Calculated properties

Q: What does LDA give for La1 O12 Sc4 Y3 (Pm) (remark: doubtful: it includes the strain energy of another functional's geometry)?
A: The enthalpy of mixing ΔH_mix from the Pnma end members LaScO₃ and YScO₃ is 9.463 meV atom⁻¹.

Task: estimate the HSEsol result for La1 O6 Sc2 Y1 (Pmn2₁) (remark: doubtful: it includes the strain energy of another functional's geometry).
Answer: enthalpy of mixing ΔH_mix from the Pnma end members LaScO₃ and YScO₃ 8.63 meV atom⁻¹